Calculated properties

1. a free-standing (211) film of 3 cation layers cut from antipolar orthorhombic (Pbca) HfO2, indexed on a 10.0 × 5.2 × 5.0 Å cell, bare: r2SCAN+rVV10 (remark: not checked against measurements) mean bond length in cation layer 1 (counted from the surface, mean of both faces) 2.110 Å, mean bond length in cation layer 2 (counted from the surface, mean of both faces) 2.130 Å
2. a free-standing (211) film of 5 cation layers cut from antipolar orthorhombic (Pbca) ZrO2, indexed on a 10.1 × 5.3 × 5.1 Å cell, at +1.5% biaxial strain, bare: r2SCAN+rVV10 (remark: not checked against measurements) mean bond length in cation layer 1 (counted from the surface, mean of both faces) 2.130 Å, mean bond length in cation layer 2 (counted from the surface, mean of both faces) 2.160 Å, mean bond length in cation layer 3 (counted from the surface, mean of both faces) 2.161 Å
3. vacuum-separated Hf0.5Zr0.5O2 (-101) slab containing 8 cation layers and constructed from the monoclinic structure (space group P21/c), alternate-plane Hf/Zr ordering, ε_biaxial = +3%, bare surfaces: r2SCAN+rVV10 (remark: not checked against measurements) mean bond length in cation layer 1 (counted from the surface, mean of both faces) 2.048 Å, mean bond length in cation layer 2 (counted from the surface, mean of both faces) 2.149 Å, mean bond length in cation layer 3 (counted from the surface, mean of both faces) 2.181 Å, mean bond length in cation layer 4 (counted from the surface, mean of both faces) 2.151 Å